With MACE-MPA-0 (machine-learned potential), we obtain for a Bi_Se center (next to 3 Hg and 1 Zn) in HgZnSe₂ (P3m1, No. 156) (sublattice concentration 1/16) a substitution energy E_sub of 1.60 eV.

With DFT (PBEsol), we obtain for a (100)-oriented Si₃CGe₂ surface (I4̄m2, No. 119) (film thickness 3.6 Å) an average nearest-neighbor distance ⟨d_NN⟩ of 2.087 Å, a film thickness t from the outermost nuclear positions of 5.747 Å and a separation of the closest pair of atoms of 1.806 Å.